Calculations on the point defect Na_{i} in trigonal tellurium (space group P3121, no. 152) with DFT-HSE06 yield a nearest-neighbour distance dNN of Na (neighbour: Te), charge +1 of 2.94 Å.